We ran PBEsol on HSE06 geometries on a Si vacancy (charge -1; spin moment 1 μB; 1.4 Å into the 4H-SiC from the interface at the C face (000-1) of 4H-SiC; nearest its centre are C at 0.5 Å, C at 1.7 Å and C at 1.7 Å) in a stack of SiO2 on the polar faces of 4H-SiC (remark: atoms' shifts narrowly missed their lab check; one small model of the interface; atoms move off their sites) and found that its defect-induced initial-state Si 2p binding-energy shift for one atom 3.0 Å from the defect center (higher-valued of 2 site types at that distance) is -0.35 eV, its initial-state O 1s BE with the defect minus that without it, for one atom 3.0 Å from the defect center is -0.43 eV, its defect-induced Si 2p XPS binding energy shift in the initial-state approximation for the one atom of the lower-valued of 2 types located 3.1 Å from the center of the defect is -0.80 eV and its defect-induced Si 2p BE shift without final-state effects (mean of 3 atoms 3.1 Å from the defect center, higher signed value of the 2 site types there) is -0.40 eV.
When an N dangling bond (backed by two Si) (charge 0; spin moment 1 μB; 4.4 Å into the amorphous Si3N4 from the interface; nearest its centre are N at 0.0 Å, Si at 1.7 Å and Si at 1.7 Å) in a stack of SiO$_{2}$-on-Si$_{3}$N$_{4}$ structure is calculated with PBEsol on HSE06 geometries (remark: atoms' shifts narrowly missed their lab check; one small model of the interface), the initial-state Si 2p BE with the defect minus that without it, for one atom 3.3 Å from the defect center is 0.00 eV and the initial-state Si 2p BE with the defect minus that without it, for one atom 3.4 Å from the defect center is 0.02 eV.